AlSiZrBOxNy glass (Al:Si:Zr:B = 37:34:15:14, O:N = 67:33) | r2SCAN+rVV10 (remark: a learned potential made the glass) | ρ 3.225 g/cc | modulus of elasticity 136 GPa | mean number of nearest neighbours around a cation 4.26 | average bond length d_avg 1.810 Å | per-atom formation energy -2.42 eV per atom
Si0.78Ge0.16Al0.06O1.97 glass | r2SCAN+rVV10 (remark: a learned potential made the glass) | ρ 2.534 g/cc | modulus of elasticity 63.0 GPa | mean number of nearest neighbours around a cation 4.01 | average bond length d_avg 1.648 Å | per-atom formation energy -2.75 eV per atom